First-principles data

- PbS4Te2Zn5 (space group Cm): HSE06 mean Pb-site bond distance (CN = 4) 2.805 Å
- Hg2PbSSeTe (space group P21), same cell size and shape as CdHg2TeSSe: PBEsol mean Pb-site bond distance (CN = 4) 2.970 Å